{"formula": "α-Cu3V2O8", "sg": "P-1", "case": "substitutional Co impurity at the vanadium site, 1/4 substitution", "xc": "LDA", "density of electronic states g(E) within roughly 0.4 eV on either side of the Fermi level [states/eV per atom]": 0.454, "M_tot per cell [Bohr magnetons]": 0.007, "largest local spin magnetic moment μ_spin [Bohr magnetons]": 0.009}
{"formula": "K2NbSnO6", "sg": "Fm-3m", "xc": "LDA", "density of electronic states g(E) within roughly 0.4 eV on either side of the Fermi level [states/eV per atom]": 0.487}
{"formula": "Pd12In3Sn", "sg": "P4/mmm", "xc": "r2SCAN+D3(BJ)-ATM", "density of electronic states g(E) within roughly 0.4 eV on either side of the Fermi level [states/eV per atom]": 0.662}
{"formula": "TiV2MoN4", "sg": "P3m1", "case": "neutral antisite Ti on the vanadium sublattice (site 2 of 2), 32-atom supercell", "xc": "HSE06", "density of electronic states g(E) within roughly 0.4 eV on either side of the Fermi level [states/eV per atom]": 0.288}
{"formula": "Ti8C5", "sg": "R-3m", "case": "substitutional Ge impurity at the C site (site 3 of 3), 1/10 substitution", "xc": "PBEsol", "remark": "doubtful: the average over energy may be far from the value at the Fermi level itself, and can even change the other way", "density of electronic states g(E) within roughly 0.4 eV on either side of the Fermi level [states/eV per atom]": 0.549}
{"formula": "MgRuSi4", "sg": "Fmmm", "case": "neutral antisite Si on the Ru sublattice, 24-atom supercell", "xc": "WC", "density of electronic states g(E) within roughly 0.4 eV on either side of the Fermi level [states/eV per atom]": 0.357}
{"formula": "CaAlSi", "sg": "I41md", "case": "Ga substituting for Si, 1 in 10", "xc": "HSE12", "density of electronic states g(E) within roughly 0.4 eV on either side of the Fermi level [states/eV per atom]": 0.261}
{"formula": "Mg4RhGa", "sg": "I4/mcm", "case": "substitutional Zn impurity at the Ga site, 1/4 substitution", "xc": "AM05", "density of electronic states g(E) within roughly 0.4 eV on either side of the Fermi level [states/eV per atom]": 0.387}
{"formula": "Sr2Pt5Ag5", "sg": "Pmmm", "case": "substitutional Ni impurity at the Pt site (next to 5 Ag and 3 Pt), 1/10 substitution", "xc": "LDA", "density of electronic states g(E) within roughly 0.4 eV on either side of the Fermi level [states/eV per atom]": 0.469}
{"formula": "W2Mo5", "sg": "I4/mmm", "case": "neutral antisite W on the Mo sublattice (next to 8 Mo), 35-atom supercell", "xc": "HSE06", "density of electronic states g(E) within roughly 0.4 eV on either side of the Fermi level [states/eV per atom]": 0.426}
{"formula": "cubic BaMoO3", "case": "substitutional Se impurity at the Mo site, with 25% selenium", "xc": "r²SCAN", "remark": "doubtful: the average over energy may be far from the value at the Fermi level itself, and can even change the other way", "density of electronic states g(E) within roughly 0.4 eV on either side of the Fermi level [states/eV per atom]": 0.338}
{"formula": "Ni2InTe", "sg": "Pbcm", "xc": "HSE06", "density of electronic states g(E) within roughly 0.4 eV on either side of the Fermi level [states/eV per atom]": 0.445}
{"formula": "LaPdP", "sg": "P63/mmc", "case": "Pt substituting for Pd, 1 in 8", "xc": "rev-vdW-DF2", "remark": "doubtful", "density of electronic states g(E) within roughly 0.4 eV on either side of the Fermi level [states/eV per atom]": 0.387}
{"formula": "RuCo2Ni3Al6", "sg": "Pmm2", "xc": "HSE06", "density of electronic states g(E) within roughly 0.4 eV on either side of the Fermi level [states/eV per atom]": 0.240, "spin polarisation in the vicinity of the Fermi level [%]": 11.71}
{"formula": "LaCu2GaGe", "sg": "I4mm", "case": "neutral Ga-on-La antisite, 25-atom cell", "xc": "HSE06", "density of electronic states g(E) within roughly 0.4 eV on either side of the Fermi level [states/eV per atom]": 0.296}
{"formula": "Sc2HfS4", "sg": "Cmmm", "case": "neutral S-site vacancy (4-fold site), 28-atom supercell", "xc": "HSE06", "density of electronic states g(E) within roughly 0.4 eV on either side of the Fermi level [states/eV per atom]": 0.341}
{"formula": "Ti3NbGe8", "sg": "C222", "xc": "optB88-vdW", "density of electronic states g(E) within roughly 0.4 eV on either side of the Fermi level [states/eV per atom]": 0.342}
{"formula": "Sr4AlGa5", "sg": "Amm2", "xc": "HSE06", "density of electronic states g(E) within roughly 0.4 eV on either side of the Fermi level [states/eV per atom]": 0.461}
{"formula": "Zr2AuAl2", "sg": "P4/mbm", "case": "substitutional Ag impurity at the Au site, 1/8 substitution", "xc": "HSE06", "density of electronic states g(E) within roughly 0.4 eV on either side of the Fermi level [states/eV per atom]": 0.301}
{"formula": "Sc5Ag4In", "sg": "P4/mmm", "xc": "PBEsol", "density of electronic states g(E) within roughly 0.4 eV on either side of the Fermi level [states/eV per atom]": 0.973}
{"formula": "Si3C4", "sg": "Imm2", "case": "substitutional N impurity at the C site (site 6 of 8), with 6.25% nitrogen", "xc": "GFN1-xTB (tight binding)", "density of electronic states g(E) within roughly 0.4 eV on either side of the Fermi level [states/eV per atom]": 0.034}
{"formula": "L12 FePt3", "case": "substitutional Sc impurity at the Pt site, with 16.7% scandium", "xc": "r²SCAN", "remark": "not the ground state", "density of electronic states g(E) within roughly 0.4 eV on either side of the Fermi level [states/eV per atom]": 0.586, "spin polarisation in the vicinity of the Fermi level [%]": -34.97, "M_tot per cell [Bohr magnetons]": 7.521, "largest local spin magnetic moment μ_spin [Bohr magnetons]": 3.302}
{"formula": "Zr2Si", "sg": "P31m", "case": "Al substituting for Si (site 1 of 2), 1 in 9", "xc": "PBEsol", "density of electronic states g(E) within roughly 0.4 eV on either side of the Fermi level [states/eV per atom]": 0.895}
{"formula": "Ca4Ir4Ru3Au", "sg": "P2/m", "xc": "LDA", "density of electronic states g(E) within roughly 0.4 eV on either side of the Fermi level [states/eV per atom]": 1.059}
{"formula": "Hf6NbC7", "sg": "R-3m", "case": "neutral C vacancy (site 3 of 4), 42-atom cell", "xc": "OFR2", "density of electronic states g(E) within roughly 0.4 eV on either side of the Fermi level [states/eV per atom]": 0.201}
{"formula": "CaMg6Zn6", "sg": "P6/mmm", "case": "neutral Ca-on-Zn antisite, 39-atom cell", "xc": "TASK", "density of electronic states g(E) within roughly 0.4 eV on either side of the Fermi level [states/eV per atom]": 0.291}
{"formula": "Sr2MgAu3Al4", "sg": "P-4m2", "case": "neutral Au-on-Al antisite (site 2 of 3), 30-atom cell", "xc": "r2SCAN+SOC", "density of electronic states g(E) within roughly 0.4 eV on either side of the Fermi level [states/eV per atom]": 0.469}
{"formula": "Ag5In4", "sg": "P-1", "case": "neutral antisite Ag on the In sublattice (next to 9 Ag and 3 In), 36-atom supercell", "xc": "HSE06", "density of electronic states g(E) within roughly 0.4 eV on either side of the Fermi level [states/eV per atom]": 0.287}
{"formula": "Sc3Co8Sn", "sg": "P3m1", "case": "substitutional Ru impurity at the Co site (site 1 of 4), 1/24 substitution", "xc": "N12", "density of electronic states g(E) within roughly 0.4 eV on either side of the Fermi level [states/eV per atom]": 1.308, "spin polarisation in the vicinity of the Fermi level [%]": -35.83, "M_tot per cell [Bohr magnetons]": 19.19, "largest local spin magnetic moment μ_spin [Bohr magnetons]": 1.029}
{"formula": "Ti2GaN MAX phase", "case": "substitutional Nb impurity at the Ga site, 1/8 substitution", "xc": "PBEsol", "density of electronic states g(E) within roughly 0.4 eV on either side of the Fermi level [states/eV per atom]": 0.502}
{"formula": "Ge6Si5C", "sg": "Pm", "case": "substitutional As impurity at the Si site (site 2 of 5), 1/10 substitution", "xc": "HSE06", "density of electronic states g(E) within roughly 0.4 eV on either side of the Fermi level [states/eV per atom]": 0.117}
{"formula": "HfZr2Ti2N5", "sg": "I4mm", "case": "neutral Ti-site vacancy (site 1 of 2), 50-atom supercell", "xc": "HSE12s", "density of electronic states g(E) within roughly 0.4 eV on either side of the Fermi level [states/eV per atom]": 0.283}